Crystal, Space group, System, Functional, Remark, Result, lab value
rock-salt HfN, Fm-3m, -, r2SCAN meta-GGA, -, E_form -1.88 eV/atom, "formation enthalpy = -369.2 kJ/mol, or -1.9132 eV/atom (298.15 K)"
Al6WO12 (aluminum tungsten oxide), #1, (1 1 1) facet, r2SCAN meta-GGA, may be polar, surface energy σ 1.73 J/m2, -
Sr2CuBi, Fm-3m, -, HSE06 hybrid DFT, -, calculated direct gap Eg^dir 0.35 eV, -
Zr5N4 (zirconium nitride), #87, -, r2SCAN meta-GGA, -, G-modulus 113 GPa; Young's modulus (Y) 290 GPa, -
CuAu2TaTe4 (copper gold tantalum telluride), #144, -, r2SCAN meta-GGA, -, LTC in the direction of easiest heat flow at room temperature from the phonon Boltzmann equation at the r2SCAN level 1.57 W/mK, -
2H-LiTaSe2, -, -, "r2SCAN+rVV10, at 300 K with vibrations", -, "mean atomic volume at room temperature (r²SCAN, lattice vibrations included) 18.02 A^3/atom", -
Li2C2O4, P21/c, -, HSE06 hybrid DFT, -, calculated direct gap Eg^dir 5.29 eV, -
MgBe5Pd2Te8 (magnesium beryllium palladium telluride), #115, -, r2SCAN+rVV10, -, E_form -0.43 eV/atom, -